Simulation summary

[r2SCAN+rVV10] Mo(110) slab with a p(2×1) array of O adatoms in threefold-coordinated hollows (½ monolayer), surface Mo atom (bonded to 2 O and 10 Mo, and to Cl of the adsorbate; 1.2 Å below the adsorbate-free surface's top heavy atom) beside intact adsorbed HfCl4, coverage = 0.89/nm2 (remark: at best metastable, as a reacted form is lower): distance from Mo to its nearest bonded O neighbour = 2.05 angstrom, maximum Mo–O bond length = 2.14 angstrom, smallest bonded Mo–Mo distance = 2.57 angstrom, longest Mo–Mo bond = 3.20 angstrom, length of the Mo-Cl bond to the adsorbed species = 2.89 angstrom